Within PBEsol, Ag4 Cd8 Cl1 S15 Tl4 (space group Cm) (remark: doubtful) is found to have a largest local spin magnetic moment μ_spin of 0.025 Bohr magnetons.